Calculations on H_i in a-In-Hf-Zn-O (In:Hf:Zn = 3:1:2) (independent structural model 1 with 145 atoms) with hybrid DFT (HSE06) (remark: a learned potential made the glass; the activation energy is too high, to judge by measurements on In-Ga-Zn oxides) yield a long-range migration barrier from the deepest site (charge +1) of 1.16 eV.